a thermal average over PBEsol's bands (fitted to HSE06's) predicts that Cd4 Se3 Te1 (#25) has a m*_cond (electrons, HSE06 bands) of 0.116 m_0.
r2SCAN meta-GGA predicts that Hf1 Re5 Ta4 (#123) has a shear modulus of elasticity of 137 GPa and an E of 353 GPa.